First-principles data

With r2SCAN+rVV10, we obtain for Sn<sub>2</sub>KRbBr<sub>6</sub> (space group R3) a valence-band hole effective mass within the ab plane of 0.52 m0 and a c-axis hole effective mass of 0.72 m0.
With r2SCAN+rVV10, we obtain for Ca<sub>2</sub>SCl<sub>2</sub> (space group R-3m) a VB1–VB2 splitting of 0.00 eV.
With r2SCAN meta-GGA, we obtain for WNa<sub>2</sub>O<sub>2</sub>F<sub>4</sub> (space group Pbcn) a CBM effective mass of 12.00 m0.
With r2SCAN meta-GGA, we obtain for matlockite-type yttrium oxychloride a VB1–VB2 splitting of 0.00 eV.
Calculations on Pd4Cu2Au3 (space group C2/m) with r2SCAN meta-GGA yield a lightness in the CIE L*a*b* color space of 82, an a* of 1, a CIE 1976 b* coordinate of 5 and a C*<sub>ab</sub> of 5.
Calculations on Hf2Pd2GaSb (space group I-42d) with r2SCAN meta-GGA yield an effective mass of electrons in the (001) plane of 0.47 m0 and an electron m* (∥ c) of 1.2 m0.
With r2SCAN meta-GGA, we obtain for La2Co3CuGe4 (space group P-4m2) a logarithmic volume derivative of the magnetic moment of 0.72 and a bulk modulus of elasticity of 110 GPa.
Calculations on Ba<sub>2</sub>FeCmO<sub>6</sub> (space group Fm-3m) with r2SCAN+U yield a 5p-projected electron count per Ba site in the occupied bands of 5.9, a Ba 5p-band center vs. E<sub>F</sub> (occupied states) of -11.46 eV, a 3d-projected electron count per Fe site in the occupied bands of 5.6, a Fe 3d-band center vs. E<sub>F</sub> (occupied states) of -6.31 eV, an occupation number n_6d per Cm atom of 1.6 and an occupied Cm 6d band center relative to the Fermi level of -3.56 eV.
With r2SCAN meta-GGA, we obtain for IrTi<sub>6</sub>N (space group P-1) an absorptive part ε<sub>2</sub> of the interband dielectric function averaged from 800 to 2500 nm of 37.
With r2SCAN meta-GGA, we obtain for SmBO<sub>3</sub> (samarium borate) (space group P-1) a mean atoms-in-molecules (AIM) charge on Sm of 2.28 e, a mean atoms-in-molecules (AIM) charge on B of 2.41 e and a mean atoms-in-molecules (AIM) charge on O of -1.56 e.
Calculations on Ga<sub>2</sub>ZnRh<sub>4</sub>Sc (space group P4/mmm) with r2SCAN meta-GGA yield an absorptive part ε<sub>2</sub> of the interband dielectric function averaged from 800 to 2500 nm of 24.
With r2SCAN+U, we obtain for PuSr<sub>2</sub>KBr<sub>8</sub> (space group P2/m) an average atomic basin volume of potassium from Bader analysis of 21.9 Å3, an average atomic basin volume of strontium from Bader analysis of 20.3 Å3, an average atomic basin volume of plutonium from Bader analysis of 21.8 Å3 and an average atomic basin volume of bromine from Bader analysis of 45.0 Å3.